Compound & System & Method & Remark & Minimum O-Hf distance between adsorbate O and surface Hf [Å] & Maximum adsorption-induced O–O bond length change [Å] \\
\hline
O2 on fluorinated monoclinic HfO2(001) with F_br at 7.6 nm⁻² & adsorbed without dissociation, 0.95/nm² & r²SCAN+rVV10 & one of several forms of this termination; the surface is metastable, as it has a lower form & 2.65 & -0.001 \\